DFT results

Nd3ScO6 in R-3 / DFT-r2SCAN / G: 54 GPa / Young modulus: 145 GPa
Ba2In2Sb3 in C2/m / DFT-r2SCAN / net magnetic moment μ: 0.0 Bohr magnetons per atom
AcPd2Bi2 in P21/m / r2SCAN+rVV10 / V/N: 25 Å³/atom
Ag3PSe4 in Pmn21 / DFT-HSE06 / calculated bandgap: 1.4 eV